[GGA-PBEsol] bismuth oxytelluride (I4/mmm, tetragonal), As-for-Te substitution, substituted fraction x = 1/5: substitutional energy = 1.52 eV